Simulation summary

(112̄0) IrBaGeO₆ surface [P312], thickness t = 10.2 Å; HSE06 hybrid DFT (remark: not the ground state); magnetic moment 0.2 μB per atom
Pt₂Fe [I4/mmm]; LDA+SOC; magnetic moment 1.1 μB per atom
(112̄0) Al₂GdSi₂ surface [P3̄m1], thickness t = 6.3 Å; HSE06 hybrid DFT; magnetic moment 1.4 μB per atom
L21 InAg₂Dy; TASK; magnetic moment 1.2 μB per atom
(101̄0) MnBaP₂Se₈ surface [P3̄], thickness t = 5.3 Å; DFT (PBEsol) (remark: doubtful); magnetic moment 0.3 μB per atom
(112̄0) Ir₂YO₆ surface [P3̄1m], thickness t = 7.8 Å; HSE06 hybrid DFT (remark: not the ground state; doubtful: the cells may differ in a second way, such as a distortion that only some of them made, so their differences needn't come from the stated change); magnetic moment 0.1 μB per atom
HfMnIrRh [F-43m]; DFT (PBEsol); magnetic moment 1.2 μB per atom
Al₂Cu₈PtCo₃ [Pm]; HSE06 hybrid DFT (remark: doubtful: the cell isn't fully relaxed); magnetic moment 0.4 μB per atom
(001) VCsS₂ surface [C2/c], thickness t = 10.3 Å; MS1; magnetic moment 0.4 μB per atom
Pt₂VS₄Te₂ [C2/m]; rVV10; magnetic moment 0.2 μB per atom
Cd₃Ce [I4/mmm]; DFT (PBEsol); magnetic moment 0.2 μB per atom
TaCo2Al [Fm-3m]; DFT (PBEsol); magnetic moment 0.5 μB per atom; vs experiment: saturation moment per atom = 0.375 μB (L2_1)
(112̄0) ZrCrCN surface [R3m], thickness t = 7.9 Å; HSE06 hybrid DFT (remark: not the ground state); magnetic moment 0.4 μB per atom
Zn₃Fe [I4/mmm]; r2SCAN meta-GGA; magnetic moment 0.6 μB per atom
NbNiO₄ [I4₁md]; DFT (PBEsol); magnetic moment 0.2 μB per atom
(010) VAg₂BaS₄ surface [I222], thickness t = 10.5 Å; r2SCAN meta-GGA; magnetic moment 0.1 μB per atom